Calculated properties

Task: estimate the DFT (r2SCAN) result for Sr2HfTiO6 (space group Amm2, No. 38) (+3% equibiaxial strain in (100), other strain components zero).
Answer: E_strain 21.55 meV/atom and mean in-plane stress (negative in compression) 7.934 GPa